{"compound": "Q³ α-cristobalite SiO2(101) surface (4.9 SiOH nm⁻²)", "system": "band of the O-H stretch of hydrogen-bonded OH bonded to Hf and Si (one mode per cell) at the reacting site after the step O-Hf(C5H5)(OH)2* + H2O → O-Hf(OH)3* + CpH (earlier: HfCp(NMe2)3 binds at O-H and loses NMe2 as HNMe2, then H2O replaces the grafted group's NMe2 with OH, releasing HNMe2 (twice)), 1.6 nm² surface cell", "method": "DFT (PBEsol)", "remark": "not checked against measurements; the product may have lower forms", "infrared intensity (per cell, field normal to the surface) [km/mol]": 230}
{"compound": "amorphous gallium zinc oxide with an atomic Ga:Zn ratio of 1:2", "system": "O atom (bonded to 4 Zn; 3.67 Å from the defect) at an O vacancy (charge 0; the missing O was bonded to 4 Zn; nearest metals Zn at 1.4 Å, Zn at 1.4 Å, Zn at 1.7 Å, Zn at 3.1 Å and Zn at 3.4 Å)", "method": "r2SCAN meta-GGA", "remark": "such values missed their lab check; a learned potential made the glass", "quadrupole coupling C_Q of ¹⁷O [MHz]": 2.36, "field-gradient asymmetry η": 0.33}
{"compound": "HfO2/Si(001)", "system": "O atom (bonded to 3 Hf at 2.02 to 2.07 Å; 3.2 Å from the defect's centre; 3.6 Å into the amorphous HfO2 from the interface) at a Si dangling bond (backed by two Si and one O) with added NH2 (charge 0; 0.4 Å into the amorphous HfO2 from the interface) in a stack", "method": "PBEsol ΔSCF on HSE06 geometries", "remark": "atoms' shifts narrowly missed their lab check; one small model of the interface", "core-level O 1s binding-energy shift (relative to the same atom without the defect) [eV]": -0.10, "initial-state part of the O 1s shift (relative to the same atom without the defect) [eV]": -0.09, "final-state (screening) part of the O 1s shift (relative to the same atom without the defect) [eV]": -0.01}
{"compound": "reaction TiCpCl3* → Ti(cyclo[CCHCHCHCH])Cl3* + H* on Al-terminated Al3Ti(110) precovered with 17.1 Al per nm²", "system": "supercell area of 1.4 nm²", "method": "RPBE//rev-vdW-DF2", "remark": "the surface itself rearranges; the barrier may be too low, as DFT didn't follow the whole path; DFT didn't follow the whole path", "energy of the transition state relative to the gas-phase reactant [eV]": 1.38, "energy of the transition state less that on the clean surface, both relative to the gas [eV]": -0.20}
{"compound": "reactant complex of the gas-phase reaction Mo(cyclo[CH2CHCHCHCHCHCH])(CO)2 + Si(OH)(OSiH3)3 → MoH(OSi(OSiH3)3)(cyclo[CH2CHCHCHCHCHCH])(CO)2", "system": "singlet; second reactant: a molecular model of a lone silanol; surface modeled: silica", "method": "ωB97X-D3(BJ)", "H-O distance (bond that the reaction breaks) [Å]": 0.96, "H-O Mayer bond order (bond that the reaction breaks)": 0.92, "Mo-H distance (bond that the reaction forms) [Å]": 4.74, "Mo-H Mayer bond order (bond that the reaction forms)": 0.00, "Mo-O distance (bond that the reaction forms) [Å]": 5.11, "Mo-O Mayer bond order (bond that the reaction forms)": 0.00}
{"compound": "reaction Ru(CH2CHCH2)2(cod)* → Ru(cyclo[CCH2CH2CHCHCH2CH2CH])(CH2CHCH2)2* + H* on Ru(0001) precovered with 1.9 CH2CHCH2 per nm²", "system": "1.59 nm² cell, cod: 1,5-cyclooctadiene", "method": "RPBE//rev-vdW-DF2", "remark": "the barrier may be too high, as the path starts above the reactants' lowest state; any barrier to entering the layer is left out", "energy of the transition state relative to the gas-phase reactant [eV]": 3.09}
{"compound": "cleavage of the Si-C bond in SiF3-CH2OH by aqueous HF2⁻, a cluster model for as-deposited and plasma-treated low-k dielectrics", "system": "associative attack at 1 molar etchant, with 3 more water molecules included explicitly", "method": "r2SCAN-D4/SMD//B3LYP-D4", "remark": "this method missed its lab check; no saddle was found, so a constrained structure stands in for it; in ωB97M-V/SMD it lies below a neighboring minimum, so is no barrier from that side", "Gibbs energy of the first transition state relative to the separated reactants (Si-F forms, 25 °C) [kJ/mol]": 18.3}
{"compound": "Mo(110)/a-Al2O3/Mo(110) MIM structure with 6.2 added oxygen atoms per nm²", "system": "Mo atom (bonded to 1 H at 1.89 Å and 8 Mo at 2.62 to 3.19 Å; bonded to the added H; in the electrode's outer plane) at H on O's site (1.0 Å outside the electrode's outer plane) in a stack", "method": "PBEsol ΔSCF on r2SCAN geometries", "remark": "atoms' shifts narrowly missed their lab check; one small model of the interface; the stack has a lower, rebuilt form", "core-level Mo 3d binding-energy shift (relative to the same atom without the defect) [eV]": -0.14, "initial-state part of the Mo 3d shift (relative to the same atom without the defect) [eV]": -0.12, "final-state (screening) part of the Mo 3d shift (relative to the same atom without the defect) [eV]": -0.02}
{"compound": "zinc-blende ZnTe", "system": "hydrogen interstitial, overall spin moment 1 μB when the defect charge is 0, 0 μB when it is -1", "method": "HSE06 hybrid DFT", "remark": "one charge is never the lowest (negative U)", "transition level above valence band (0/-1) [eV]": 0.68, "transition level below conduction band (0/-1) [eV]": 1.56}
{"compound": "a-InGaZnO (In:Ga:Zn = 1:1:2)", "system": "Ga atom (bonded to 4 O; 3.97 Å from the defect) at an O vacancy (charge +2; the missing O was bonded to 1 Ga and 3 Zn; nearest metals Zn at 2.2 Å, Zn at 2.3 Å, Zn at 2.3 Å, Ga at 2.7 Å and Zn at 3.2 Å)", "method": "r2SCAN meta-GGA", "remark": "not checked against measurements; a learned potential made the glass; without the cell's charged background, about 0.2 eV higher per unit of positive charge; with the core hole its sign may differ", "initial-state Ga 1s binding-energy shift (relative to its element's mean in the defect-free film) [eV]": 0.23, "initial-state Ga 1s binding-energy shift (relative to the same atom without the defect) [eV]": 0.41}
{"compound": "wurtzite BeO", "space_group": "P63mc", "system": "Ni migration by the interstitial mechanism, path: the lowest for long-range travel within one plane, charge 0", "method": "DFT (PBEsol)", "remark": "a rival form or path lies close; not checked against measurements", "lowest principal value of the saddle's elastic dipole less the ground state's orientation average (positive if it expands the crystal) [eV]": -6.3, "middle principal value of the saddle's elastic dipole less the ground state's orientation average (positive if it expands the crystal) [eV]": -0.6, "highest principal value of the saddle's elastic dipole less the ground state's orientation average (positive if it expands the crystal) [eV]": 7.4}
{"compound": "hydroxylated m-HfO2(001) (7.6 bridging OH nm⁻²)", "system": "recoil ejection of O from the surface, O recoil perpendicular to and away from the surface, site 2.22 Å below the outermost atom, 3 O–Hf surface bonds, cell area 1.06 nm², 0 K", "method": "r2SCAN meta-GGA", "mean length of its O-Hf bonds to the surface (before the kick) [Å]": 2.10, "Bader charge of the kicked O (before the kick) [e]": -1.31, "mean Bader charge of the Hf bonded to it (before the kick) [e]": 2.62}
{"compound": "the reaction Ti(CH3CH(CH3)O)4* → Ti(CH3CH(CH3)O)3* + CH3CH(CH3)O* on Si-terminated C54-TiSi2(111) precovered with 7.7 Cl per nm²", "system": "1.82 nm² cell", "method": "optB88-vdW//rev-vdW-DF2", "remark": "the same calculation in rev-vdW-DF2 missed its lab check on clean surfaces' barriers; the surface itself rearranges; an adsorbed state may be short-lived; the layer rearranges into a higher form than its reference, and a lower one may exist; may include a further rebuilding of the surface", "activation barrier from the adsorbed reactant [eV]": 0.82}
{"compound": "clean InSb(110) surface", "system": "reaction Si2H6(g) → SiH3* + SiH3* (dissociative adsorption; SiH3 goes to the In atom and SiH3 to the Sb atom) at two bonded surface atoms (bare In and bare Sb), 1.80 nm² supercell", "method": "transition-state theory on r2SCAN+rVV10", "remark": "this method missed its lab check on barriers", "log10 of the rate of crossing the barrier in s⁻¹ (from the gas at 1 Torr, per free site, 300 °C)": -7.8, "log10 of the rate of crossing the barrier in s⁻¹ (from the gas at 1 Torr, per free site, 400 °C)": -6.3, "log10 of the rate of crossing the barrier in s⁻¹ (from the gas at 1 Torr, per free site, 500 °C)": -5.1, "log10 of the rate constant of crossing the barrier in s⁻¹ (from the adsorbed state, 300 °C)": -1.6, "log10 of the rate constant of crossing the barrier in s⁻¹ (from the adsorbed state, 400 °C)": 0.5, "log10 of the rate constant of crossing the barrier in s⁻¹ (from the adsorbed state, 500 °C)": 2.1}
{"compound": "H-covered Si(110) with one adatom bound to each topmost Si", "system": "etch step (*Si)(*SiH)2Si• + IF5(g) → (*Si)(*SiH)2SiF + IF4(g) (the dangling bond taking F from IF5), cell area 1.25 nm²", "method": "RPBE//r2SCAN+rVV10", "remark": "not checked against measurements", "adsorption energy before reaction (negative if bound) [eV]": 0.04, "reaction energy (from the separated reactants to the separated products) [eV]": -1.95}
{"compound": "the reactant complex of the gas-phase insertion WH2Cp2 + SiF2 → WH(SiHF2)Cp2", "system": "singlet", "method": "r2SCAN-D4//ωB97X-D3(BJ)", "remark": "not checked against measurements", "enthalpy at 298 K relative to the separated reactants [kJ/mol]": -59.5}